DFT results

- (001)-oriented anatase TiO₂/HfO₂ superlattice, 3 and 1 cation planes in turn, stress-free, space group P-421m, the ideal anatase cell's axes a ≤ b, single domain at 0 K and fixed strain: LDA (remark: the same calculation in r2SCAN+rVV10 missed its lab check; functionals disagree on whether it's polar) avg. static dielectric constant κ 474, static dielectric constant along the stacking direction 19.6, a-axis static dielectric constant 700, static dielectric constant along b 700, static dielectric tensor component εcc 19.6